Computed values

## Cu$_{2}$CdO$_{3}$ (space group P2/m)
MACE-MPA-0 (machine-learned potential) results
volume per atom: 12.1 Å³ per atom

## PbSnO3 (space group R-3c), (11-20) surface, 5.8 Å film
DFT-HSE06 results
ionization potential (IP): 5.88 eV

## ZnSiO$_{3}$ (zinc metasilicate) (space group Ibam), Ni atom occupying a Si lattice site (Ni$_\text{Si}$), site fraction 1/8
DFT-HSE06 results
calculated largest eigenvalue gap in the neighborhood of the Fermi level: 1.554 eV
calculated energy gap between occupied and unoccupied states: 1.152 eV
net spin magnetization integrated over the cell: 4 Bohr magnetons
largest atomic spin magnetic moment: 2.188 Bohr magnetons

## Sc2HfCu, (110) film, about 9 Å thick (on the ordered crystal's own axes)
HISS results
calculated bandgap energy: 0.00 eV

## InMg$_{6}$Ba$_{2}$(100) slab (space group C2/m), 15.9 Å thick
PET-OMat-S (machine-learned potential) results
surface formation energy: 0.41 J m⁻²

## ordered Mg$_{0.25}$Zn$_{0.75}$Se$_{0.75}$Te$_{0.25}$(11-20) slab (space group P3m1), 4.1 Å thick
DFT-r2SCAN results
surface formation energy: 0.31 J m⁻²

## chalcopyrite cadmium silicon arsenide, Ga atom occupying a Cd lattice site (Ga$_\text{Cd}$), Ga doping level: 25%
TASK results
calculated largest eigenvalue gap in the neighborhood of the Fermi level: 0.699 eV
calculated energy gap between occupied and unoccupied states: 0.000 eV
experimental value: undoped CdSiAs2 (chalcopyrite, I-42d): band gap = 1.55 eV (298 K, direct)

## rhombohedral bismuth (space group R-3m), Y on a lattice site (Y$_\text{Bi}$), site fraction 1/32
DFT-HSE06 results
remark: doubtful
N(E) within ~0.4 eV of E$_{F}$: 0.143 states/eV per atom

## BiLuO$_{2}$(11-20) slab (space group R-3m), 6.8 Å thick
vdW-DF-cx results
remark: doubtful
vacuum work function: 2.79 eV

## BiSe$_{2}$Cl$_{4}$ (space group P-1)
r²SCAN+D3(BJ) results
formation energy from the elements: -0.77 eV per atom

## MgC$_{2}$ (magnesium acetylide) (space group P4$_{2}$/mnm), Co atom occupying a Mg lattice site (Co$_\text{Mg}$), site fraction 1/16
DD-RSH-CAM results
calculated largest eigenvalue gap in the neighborhood of the Fermi level: 4.682 eV
calculated energy gap between occupied and unoccupied states: 4.682 eV
net spin magnetization integrated over the cell: 1 Bohr magnetons
largest atomic spin magnetic moment: 1.039 Bohr magnetons

## HgNa$_{2}$F$_{4}$(001) slab (space group C2/m), 5.1 Å thick
DFT-r2SCAN results
surface formation energy: 0.28 J m⁻²